Simulation summary

hybrid DFT (HSE06) gives Sc2AsSe in Pmmn a volume per atom of 20.3 Å3/atom.
rVV10 gives CuFeSb in P4/nmm a volume per atom of 16.5 Å3/atom.